diamond-cubic Ge in Fd-3m, Si on Ge's site next to interstitial F, at the measured lattice, charge -1, C3v symmetry; DFT (r2SCAN) (remark: the cell may be too small; may depend on the cell's size and k-points); bond length Si-F (at the defect): 1.781 Å; net spin moment: 0 μB